DFT results

## tetragonal ordered Ni7Ga0.5Al0.5 (P4/mmm, #123)
PBEsol results
DOS near EF (about ±0.4 eV): 1.356 states/eV per atom
spin polarisation of the electronic states near the Fermi level: -38.55 %
highest spin moment of any atom: 0.505 μ_B

## cubic AlCuIrMg (F-43m, #216), neutral missing aluminum atom (V(Al)), supercell size: 32 atoms
r2SCAN results
remark: doubtful
DOS near EF (about ±0.4 eV): 0.301 states/eV per atom

## tetragonal Zn2Pd3Nb (P4/mmm, #123)
PBEsol results
DOS near EF (about ±0.4 eV): 0.410 states/eV per atom

## rhombohedral TaTiCN (R3m, #160), neutral missing carbon atom (V(C)), supercell size: 28 atoms
r2SCAN results
DOS near EF (about ±0.4 eV): 0.370 states/eV per atom

## tetragonal ZnCu5O8 (I-4m2, #119)
r2SCAN results
DOS near EF (about ±0.4 eV): 0.368 states/eV per atom
spin polarisation of the electronic states near the Fermi level: 50.86 %
highest spin moment of any atom: 0.874 μ_B

## monoclinic BiSbAs2 (Pm, #6), neutral bismuth-on-antimony antisite (Bi(Sb)), supercell size: 32 atoms
PBEsol results
DOS near EF (about ±0.4 eV): 0.178 states/eV per atom

## BaPd2Sb2 (P4/nmm), Bi substituting for Sb (4-fold site), 1 in 12
r2SCAN+SOC results
DOS near EF (about ±0.4 eV): 0.499 states/eV per atom

## orthorhombic PdSr3P4 (Immm, #71), calcium atom occupying a strontium lattice site (Ca(Sr)) (8-fold site), site fraction 1/12
LDA results
DOS near EF (about ±0.4 eV): 0.322 states/eV per atom

## tetragonal CuSr2Ba2 (P4/mmm, #123), neutral strontium-on-barium antisite (Sr(Ba)) (14-fold site), supercell size: 30 atoms
r2SCAN+SOC results
DOS near EF (about ±0.4 eV): 1.054 states/eV per atom

## Ta4V3 (P6/mmm)
PBEsol results
DOS near EF (about ±0.4 eV): 1.029 states/eV per atom

## Cu3Au-type Cu3Pt, silicon atom occupying a platinum lattice site (Si(Pt)), site fraction 1/8
r2SCAN results
DOS near EF (about ±0.4 eV): 0.306 states/eV per atom

## tetragonal Cu2AgY5 (I4/mcm, #140), neutral copper-on-yttrium antisite (Cu(Y)) (12-fold site), supercell size: 32 atoms
HSE06 results
DOS near EF (about ±0.4 eV): 0.901 states/eV per atom